At the r²SCAN+rVV10 level, the GaAs(110)-supported Mg_4 cluster (bare support) (minimum-energy surface-parallel geometry) (remark: the flat form isn't level) shows a shortest Mg-Mg distance within the cluster of 2.93 Å, a shortest distance to a surface As atom of 2.61 Å, a net Bader charge on the cluster of 4.34 e, a net Hirshfeld spin moment on the cluster of 0.0 μB and an adhesion energy against the free cluster frozen in this shape (positive if bound) of 5.76 eV.